Simulation summary

r²SCAN on r²SCAN+rVV10 geometries run on a free-standing (101) film of 6 cation layers cut from tetragonal (P42/nmc) HfO2, indexed on a 3.6 × 3.6 × 5.2 Å cell, bare, doped with 2 In for Hf and 1 O vacancy per 45 Å² cell, dopants in the second cation layer (remark: the same calculation in r2SCAN+rVV10 missed its lab check; the doped film is only metastable; the doped film is only metastable with the dopants in the middle) finished: segregation energy from the film's middle (negative if favorable) = -0.824 eV per In